Simulation summary

Crystal & Symmetry & Method & Result \\
\hline
K$_{2}$TlUCl$_{8}$ & P2/m & hybrid DFT (HSE06) & maximum absolute site-projected moment within U spheres 1.07 Bohr magnetons \\
Mg$_{14}$ZnCoO$_{16}$ & P4/mmm & r2SCAN+U & electron DOS effective mass 22 m0; CB effective density of states at 300 K 2.5e+21 per cm³; gap to the next-higher conduction band in the same spin channel 0.75 eV; effective mass of a hole (m*$_{h}$) 13 m0; density of states effective mass of holes 11 m0; effective valence band density of states (300 K) 9.4e+20 per cm³ \\